With DFT (r2SCAN), we obtain for V on Hf's site in amorphous Hf41Si11N48 (mean over sites) (remark: not checked against measurements; a learned potential made the glass; sites were chosen for an easy hop of the host's atom) an energy barrier for hopping into an adjacent Hf vacancy of 1.03 eV.